GaAl2InSc4N8 [#10]; GGA-PBEsol; V/N: 10.5 Å³/atom
BiCo2CuO4 [#12], at 10 GPa; DFT-LDA; V/N: 10.4 Å³/atom